Computed values

compound	case	theory	remark	result
transition state of the gas-phase ligand exchange Mo(N(CH3)2)4 + BH3 → MoH(N(CH3)2)3 + BH2N(CH3)2	step 2 of the 2-step path with 2S+1 = 1	ωB97X-D3(BJ)	-	r(Mo–N) of the scissile bond 3.41 Å; molybdenum-nitrogen bond order from Mayer analysis for the bond that the reaction breaks 0.00; r(B–H) of the scissile bond 2.27 Å; boron-hydrogen bond order from Mayer analysis for the bond that the reaction breaks 0.07; Mo-H bond distance (bond that forms during the reaction) 1.71 Å; Mayer bond order (MBO) of the Mo–H bond created during the reaction 0.92
gas-phase reaction MoCl5 + SiH3NHSiH3 → Mo(N(SiH3)2)Cl4 + HCl	second reactant: a molecular model of an imide bridge; surface modeled: silicon nitride	ωB97X-D3(BJ)	-	Mo-N distance (new bond, first product) 1.82 Å; Mo-N Mayer BO (bond formed, product 1) 1.27; net atomic charge of Mo in the first product by Hirshfeld partitioning 0.70 e; new H–Cl bond length in the second product 1.28 Å; Mayer bond order of the new H-Cl bond in the second product 0.99
reactant complex of the gas-phase reaction Mo(N(CH3)2)4 + HOSiH2OSiH2OH → Mo(OSiH2OSiH2OH)(N(CH3)2)3 + HN(CH3)2	singlet; second reactant: a molecular model of a pair of neighbouring silanols; surface modeled: silica	ωB97X-D3(BJ)	-	r(Mo–N) of the scissile bond 1.97 Å; molybdenum-nitrogen bond order from Mayer analysis for the bond that the reaction breaks 0.79; r(H–O) of the scissile bond 0.99 Å; hydrogen-oxygen bond order from Mayer analysis for the bond that the reaction breaks 0.86; Mo-O bond distance (bond that forms during the reaction) 3.69 Å; Mayer bond order (MBO) of the Mo–O bond created during the reaction 0.03
gaseous Mo(NtBu)Cl2⁺	doublet, cation of: (tert-butylimido)dichloromolybdenum	ωB97X-D3(BJ)	-	Mo–N distance 1.652 Å; distance between the central Mo atom and a coordinating Cl atom 2.195 Å; angle Cl-Mo-Cl 120 degrees; angle between the Mo–Cl and Mo–N bonds 107 degrees
gaseous Mo(NtBu)2(OH)	name: bis(tert-butylimido)(hydroxo)molybdenum	ωB97X-D3(BJ)	-	distance between the central Mo atom and a coordinating N atom 1.727 Å; Mo–O distance 1.918 Å; angle N-Mo-N 113 degrees; smallest N–Mo–O bond angle 120 degrees; largest N–Mo–O bond angle 121 degrees
protonolysis reaction MoCl5(g) + N2H4(g) → Mo(NH2NH)Cl4(g) + HCl(g)	-	ωB97X-D3(BJ)	-	Mo-N distance (new bond, first product) 1.97 Å; Mo-N Mayer BO (bond formed, product 1) 1.65; net atomic charge of Mo in the first product by Hirshfeld partitioning 0.67 e; new H–Cl bond length in the second product 1.28 Å; Mayer bond order of the new H-Cl bond in the second product 0.99
gas-phase protolysis MoOCl4 + HN(CH3)2 → MoO(N(CH3)2)Cl3 + HCl	-	ωB97X-D3(BJ)	-	Mo-N distance (new bond, first product) 1.86 Å; Mo-N Mayer BO (bond formed, product 1) 1.27; net atomic charge of Mo in the first product by Hirshfeld partitioning 0.80 e; new H–Cl bond length in the second product 1.28 Å; Mayer bond order of the new H-Cl bond in the second product 0.99
gaseous Mo(NtBu)2	name: bis(tert-butylimido)molybdenum	ωB97X-D3(BJ)	a ground state's spin is unsure	distance between the central Mo atom and a coordinating N atom 1.733 Å; angle N-Mo-N 117 degrees
gaseous Mo(NH2)2	name: diamidomolybdenum	ωB97X-D3(BJ)	-	distance between the central Mo atom and a coordinating N atom 1.971 Å; angle N-Mo-N 141 degrees
product complex of the gas-phase protolysis Mo(N(CH3)2)4 + HCl → Mo(N(CH3)2)3Cl + HN(CH3)2	S = 0	ωB97X-D3(BJ)	-	r(Mo–N) of the scissile bond 2.47 Å; molybdenum-nitrogen bond order from Mayer analysis for the bond that the reaction breaks 0.25; r(H–Cl) of the scissile bond 2.39 Å; hydrogen-chlorine bond order from Mayer analysis for the bond that the reaction breaks 0.04; Mo-Cl bond distance (bond that forms during the reaction) 2.39 Å; Mayer bond order (MBO) of the Mo–Cl bond created during the reaction 0.85
gaseous Mo(NtBu)2F2⁻	doublet, anion of: bis(tert-butylimido)difluoromolybdenum	ωB97X-D3(BJ)	-	distance between the central Mo atom and a coordinating N atom 1.748 Å; distance between the central Mo atom and a coordinating F atom 1.967 Å; angle F-Mo-F 85 degrees; angle between the Mo–F and Mo–N bonds 114 degrees; angle N-Mo-N 113 degrees
gas-phase protolysis MoOCl4 + (CH3)2NNH2 → MoO(CH3N(CH3)NH)Cl3 + HCl	-	ωB97X-D3(BJ)	-	Mo-N distance (new bond, first product) 1.96 Å; Mo-N Mayer BO (bond formed, product 1) 1.45; net atomic charge of Mo in the first product by Hirshfeld partitioning 0.76 e; new H–Cl bond length in the second product 1.28 Å; Mayer bond order of the new H-Cl bond in the second product 0.99